DFT results

PBEsol run on Al2SiO5 (space group Pnnm), +1.5% uniaxial strain along [001] finished: longest distance from O to its first shell of neighbours = 1.846 Å, mean transverse strain = -0.448 %
PBE run on Ti3N2O3 (space group Cmc21), +1.6% biaxial strain in the (001) plane finished: longest distance from O to its first shell of neighbours = 2.221 Å, strain normal to the (001) plane = -1.170 %